Calculated properties

Formula & Space group & Case & Functional & Remark & Energy of substitution [eV] \\
\hline
orthorhombic platinum silicide & Pnma & silicon-site cadmium, 1 in every 16 substituted & r²SCAN+rVV10 & doubtful: it includes the strain energy of another functional's geometry & 0.29 \\
orthorhombic PtIn5 & Fmmm & indium-site zinc (site 2 of 3), 1 in every 20 substituted & r2SCAN meta-GGA & - & 0.25 \\
orthorhombic Ca5SbP2 & Fmmm & phosphorus-site bismuth, 1 in every 8 substituted & HSE06 hybrid DFT & - & 1.35 \\
tetragonal Mn3Co4Si & I4/mmm & manganese-site zinc (site 1 of 2), 1 in every 12 substituted & vdW-DF2 & doubtful: it includes the strain energy of another functional's geometry & 0.61 \\
monoclinic Fe5Al6 & C2/m & iron-site ruthenium (8-fold site), 1 in every 15 substituted & r2SCAN meta-GGA & doubtful: it relaxed to a cell whose proportions differ from the given one's by over 8% & -1.06 \\
Nb5Cu4Si4 & I4/m & Pb substituting for Si, 1 in 12 & BEEF-vdW & doubtful: it includes the strain energy of another functional's geometry & 3.57 \\
rhombohedral Zn2In3AlO8 & R-3m & indium-site tin, 1 in every 6 substituted & r²SCAN+rVV10 & doubtful: it includes the strain energy of another functional's geometry & 1.18 \\
hexagonal SrIrZn2 & P63/mmc & zinc-site aluminum, 1 in every 16 substituted & DFT (PBEsol) & - & -0.72 \\
ζ-Fe2N-type ditungsten carbide & - & carbon-site silicon, 1 in every 8 substituted & DFT (PBEsol) & - & 3.66 \\
tetragonal HfZrInAl & P4mm & aluminum-site germanium, 1 in every 8 substituted & r2SCAN meta-GGA & - & -0.19 \\
Cu3AsS4 & Pmn21 & N substituting for S (site 2 of 3), 1 in 16 & PET-OMAD-S (machine-learned potential) & - & 1.74 \\
Y5Rh2Au & Fmmm & Cd substituting for Au, 1 in 4 & r²SCAN+SOC & doubtful: it includes the strain energy of another functional's geometry & 1.26 \\
Pd9Al2Bi & P4/mmm & Ag substituting for Pd (site 1 of 4), 1 in 36 & DFT (PBEsol) & - & 0.65 \\
rhombohedral Mn4As6S3 & R3m & arsenic-site silicon (site 2 of 4), 1 in every 12 substituted & r2SCAN meta-GGA & - & 0.25 \\
rhombohedral Sc4PtAu2Zn & R-3m & platinum-site gallium, 1 in every 4 substituted & HSE06 hybrid DFT & doubtful: it includes the strain energy of another functional's geometry & 1.56 \\
orthorhombic MgFeAlO4 & Imma & oxygen-site chlorine (next to 2 Al, 1 Fe and 1 Mg), 1 in every 16 substituted & DFT (PBEsol) & doubtful: the cell isn't fully relaxed & 2.64 \\
hexagonal Sc4As3Te & P63/mmc & arsenic-site nickel (site 1 of 2), 1 in every 18 substituted & r2SCAN meta-GGA & - & 4.09 \\
SrZn2P2 & I4/mmm & Cu substituting for Zn, 1 in 10 & vdW-DF2 & - & 0.39 \\
scandium bromide (ScBr3) & - & bromine-site tellurium in a sheet, 1 in every 24 substituted & r²SCAN+rVV10 & doubtful: it includes the strain energy of another functional's geometry & 2.82 \\
monoclinic Ba2SrTi3O9 & Cm & barium-site potassium, 1 in every 4 substituted & HSE06 hybrid DFT & doubtful: it includes the strain energy of another functional's geometry & 5.36 \\
A15 V3Sb & - & antimony-site tin, 1 in every 8 substituted & DFT (PBEsol) & - & 0.57 \\
orthorhombic barium titanate (BaTiO3) & C2221 & titanium-site antimony (site 2 of 2), 1 in every 6 substituted & MACE-MPA-0 (machine-learned potential) & - & 5.44 \\
orthorhombic BaYAgTe3 & Cmcm & barium-site cesium, 1 in every 6 substituted & DFT-LDA & doubtful: it includes the strain energy of another functional's geometry & 1.99 \\
rhombohedral Sr3MoO6 & R-3 & strontium-site lanthanum, 1 in every 12 substituted & HSE06 hybrid DFT & - & -1.38 \\
BaSi2 & P4332 & S substituting for Si, 1 in 32 & HSE06 hybrid DFT & doubtful: it includes the strain energy of another functional's geometry & -0.57 \\
YZnIn6 & P4/mmm & Pb substituting for In (site 1 of 2), 1 in 24 & HSE06 hybrid DFT & doubtful: it includes the strain energy of another functional's geometry & 0.12 \\
211 MAX phase vanadium aluminum carbide & - & carbon-site germanium, 1 in every 8 substituted & DFT-LDA & doubtful: it includes the strain energy of another functional's geometry & 4.85 \\
tetragonal CZTS (Cu2ZnSnS4) & I-4 & tin-site silver, 1 in every 4 substituted & DFT (PBEsol) & - & 1.67 \\
PtTa2Se6 & - & tantalum-site molybdenum in a sheet, 1 in every 6 substituted & DFT (PBEsol) & - & 1.12 \\
In2Al2PAs3 & Amm2 & Ge substituting for As (site 1 of 2), 1 in 12 & HSE06 hybrid DFT & doubtful: it includes the strain energy of another functional's geometry & 2.04 \\
cubic Ba2LuWO6 & Fm-3m & lutetium-site yttrium, 1 in every 4 substituted & DFT (PBEsol) & - & 0.05 \\
In2Ga6P7As & R3m & Cd substituting for Ga (site 6 of 6), 1 in 18 & r²SCAN+SOC & doubtful: it includes the strain energy of another functional's geometry & 1.46 \\